Calculated properties

| compound | system | method | remark | result |
|---|---|---|---|---|
| hydroxylated α-Al2O3(0001), with 15.3 bridging OH per nm² | band of the bend of OH bonded to two Al and Hf (mixed with the skeletal bend at CH bonded to two C; the 3rd highest in wavenumber of 3 such; 3 modes per cell) at the reacting site after the step O-H* + Hf(MeCp)2Me(OMe) → O-Hf(MeCp)2(OMe)* + CH4, 1.4 nm² cell | PBEsol | not checked against measurements; the product may have lower forms | out-of-plane IR intensity per cell 14 km/mol |
| tetragonal P42/nmc HfO2 with Ca and Mo substituting 6.25% and 6.25% of the cations, respectively | zero external stress, random alloy modelled by one Hf28Ca2Mo2O64 SQS | r²SCAN+rVV10 | not checked against measurements; the tetragonal cell is distorted, and is tetragonal only on average | minimum pseudocubic lattice parameter 5.074 angstrom; length of the middle pseudocubic axis 5.101 angstrom; largest pseudocubic lattice parameter 5.164 angstrom |
| α-cristobalite SiO2(101) slab bearing 4.9 single silanols (≡Si-OH) per square nanometer of surface | gain peak (mostly the O-H stretch of OH bonded to Si) in the infrared difference spectrum (after less before, reacting groups only, field normal to the surface, 20 cm-1 line width) of the step O-H* + SiMe3Cl → O-SiMe2Cl* + CH4, lateral cell size 1.6 nm² | r²SCAN+rVV10 | not checked against measurements; the product may have lower forms | IR intensity gain per cell, expressed as a single line of equal peak height 4.7 km/mol |
| low-density amorphous InGaZnO4 (5.53 g/cm³) | O atom (bonded to 1 In and 3 Ga at 1.88 to 2.62 Å), quenched, defect-free, sample ID 7 | r²SCAN with semicore states | such values missed their lab check; a learned potential made the glass; the sign means little, as η is near 1 | ¹⁷O QCC (C_Q) -3.64 MHz |
| the aqueous cleavage of the Si-H bond of SiH(SiH3)2-H (a cluster model of silicon) by HF with HCl | 3 further explicit waters, etchant at 1 mol/L, its parts already together, direct path with no adduct | ωB97M-V/C-PCM//B3LYP-D4 | this method missed its lab check | Gibbs free energy of activation ΔG‡ at 25 °C for the greatest climb from the reactants or any previously reached minimum 104.6 kJ mol⁻¹; log10(k_Eyring/s⁻¹) per bond at 25 °C with 1 mol/L pre-associated etchant -5.5 |
| Si(110), with one H on each top Si atom | etch step (*Si)(*SiH)2SiH + HF(g) → (*Si)(*SiH)SiHF + *SiH2 (HF breaking the Si-Si chain bond), 1.25 nm² cell | r²SCAN+rVV10 | - | zero-point energy term ΔZPE in the reaction barrier from the adsorbed state -0.12 eV; ZPE(TS) − ZPE(separated reactants) -0.08 eV; ΔE_ZPE of adsorption into the pre-reaction state 0.04 eV; zero-point energy correction to the reaction energy relative to the separated reactants 0.04 eV |
| bare Ru(0001) | methoxo(methyl)bis(methylcyclopentadienyl)hafnium adsorbed on a full inhibitor layer of acetylacetone (enol) (bound by Hacac → C5H7O2* + ½ H2; 2.5 per nm²), 1.57 nm² cell | r²SCAN+rVV10 | not checked against measurements | molecular adsorption energy (negative if bound) -1.01 eV |
| rs-AlN with 4.17 cation% In | zero external stress, random alloy modelled by one Al46In2N48 SQS | r2SCAN | not checked against measurements | lattice constant a 4.072 angstrom |